{"compound": "indium gallium zinc oxide", "space_group": "P2/m, monoclinic", "system": "gallium-site rhodium (Rh(Ga)), Ga and Zn ordered in rows, charge -1, spin 1/2, about Cs symmetry, nucleus: Zn with 4 O at 1.95 to 1.99 Å, 3.14 Å from the atom with the most spin, mean of 2 alike", "method": "HSE06", "remark": "the isotropic part lacks core polarization", "zinc-67 hyperfine interaction along the principal axis of weakest coupling [MHz]": -3.95, "⁶⁷Zn principal hyperfine coupling constant (intermediate in magnitude) [MHz]": -4.73, "⁶⁷Zn principal hyperfine coupling constant (largest in magnitude) [MHz]": -6.36}